{"formula": "fluorinated monoclinic HfO2(001), with 7.6 bridging F per nm²", "case": "surface Hf atom (bonded to 4 O and 2 F, and to Br of the adsorbate; 0.9 Å below the adsorbate-free surface's top heavy atom) beside reacted HBr (split into Br (on Hf) and H (on O)), coverage 0.95 per nm²", "xc": "r²SCAN ΔSCF on r²SCAN+rVV10 geometries", "remark": "its lab check passed, but had no case like this; one of several forms of this termination; the surface is metastable, as it has a lower form; its calibration, in a metal, may not carry over; other products may be lower; less sure for a transition metal in a compound", "BE(Hf 4f7/2) relative to E_vac of the surface prior to adsorption (single-line experimental calibration) [eV]": 23.02}